First-principles data

At the DFT-r2SCAN level, the V_N[0] defect in Ge4Si4B9As8N9 in P3m1 (at the N-rich extreme) shows a formation energy E_f of 7.4 eV.